DFT results

formula, symmetry, case, method, remark, E − EZB [meV/atom]
6H-SiC, P6_3mc, P63mc starting geometry, PBEsol+D3(BJ), -, -1.17
γ-CuI, F-43m, Pc starting geometry, vdW-DF-cx, doubtful: it includes the strain energy of another functional's geometry, 0.20
orthorhombic Al1 Sb1, Cmcm, -, PET-OMat-S (machine-learned potential), -, 174.2
wurtzite MgSe, P6_3mc, -, DFT-PBE, -, -5.30
hexagonal Ga1 P1, P6_3/mmc, -, DFT-PBEsol, doubtful: it includes the strain energy of another functional's geometry, 380.1
hexagonal S1 Zn1, P6_3/mmc, -, r2SCAN+D3(BJ), -, 322.2
rocksalt BP, -, -, r2SCAN+rVV10, doubtful: it includes the strain energy of another functional's geometry, 1203
wurtzite ZnO, P63mc, -, r2SCAN+D3(BJ), -, -8.57